Computed values

Li4Ag3CaF12 (space group Im-3); r²SCAN; average net Bader charge per Li atom 0.91 e; average net Bader charge per Ag atom 1.24 e; average net Bader charge per Ca atom 1.74 e; average net Bader charge per F atom -0.76 e
SC16 GaAs (space group Pa-3); r²SCAN; ⟨V_Bader⟩(Ga) 16.2 Å^3; ⟨V_Bader⟩(As) 26.0 Å^3